gugiaite (Ca2BeSi2O7), temp. 600 K by r2SCAN -> cubic anharmonicity of the forces at classical thermal amplitudes as a percentage of the harmonic term 19, four-phonon scattering as a percentage of all scattering of heat-carrying phonons 26, wave-like tunneling share of κ_L in percent 41
cubic KYb3F10, temp. 300 K by r2SCAN -> cubic anharmonicity of the forces at classical thermal amplitudes as a percentage of the harmonic term 18, four-phonon scattering as a percentage of all scattering of heat-carrying phonons 12, wave-like tunneling share of κ_L in percent 15
wolframite-type gallium niobate, temp. 300 K by r2SCAN -> cubic anharmonicity of the forces at classical thermal amplitudes as a percentage of the harmonic term 13, four-phonon scattering as a percentage of all scattering of heat-carrying phonons 4, wave-like tunneling share of κ_L in percent 8
K2AgAuTe2 (P-6m2), at 300 K by r2SCAN+rVV10 -> cubic anharmonicity of the forces at classical thermal amplitudes as a percentage of the harmonic term 29, four-phonon scattering as a percentage of all scattering of heat-carrying phonons 16, wave-like tunneling share of κ_L in percent 5
In2Se2S (C2/m), at 300 K by r2SCAN+rVV10 -> cubic anharmonicity of the forces at classical thermal amplitudes as a percentage of the harmonic term 20, four-phonon scattering as a percentage of all scattering of heat-carrying phonons 8, wave-like tunneling share of κ_L in percent 5
CaLaCrTiO6 (Pc), temp. 600 K by r2SCAN+U -> cubic anharmonicity of the forces at classical thermal amplitudes as a percentage of the harmonic term 18, four-phonon scattering as a percentage of all scattering of heat-carrying phonons 11, wave-like tunneling share of κ_L in percent 31
Sr2LaNbN4 (Pmn21), temp. 300 K by r2SCAN -> cubic anharmonicity of the forces at classical thermal amplitudes as a percentage of the harmonic term 14, four-phonon scattering as a percentage of all scattering of heat-carrying phonons 4, wave-like tunneling share of κ_L in percent 3
SmBO3 (P-1), at 600 K by r2SCAN -> cubic anharmonicity of the forces at classical thermal amplitudes as a percentage of the harmonic term 18, four-phonon scattering as a percentage of all scattering of heat-carrying phonons 17, wave-like tunneling share of κ_L in percent 29